DFT results

Formula & Space group & System & Method & Remark & Result \\
\hline
Co2PtNi9 & P4/mmm & - & DFT (PBEsol) & - & atomic volume 11 Å3/atom \\
Ta3TiW2C3 & P3m1 & - & WC & doubtful: it includes the strain energy of another functional's geometry & formation energy -0.5 eV atom⁻¹ \\
ordered Cd0.25Hg0.75S & P-43m & in the MgHg3S4 lattice & hybrid DFT (HSE06) & - & me* 0.08 mₑ \\
Ga2Si2Se7 & C2/m & - & evGW0@r2SCAN & - & calculated smallest valence-to-conduction band gap at the same k-point 1.187 eV \\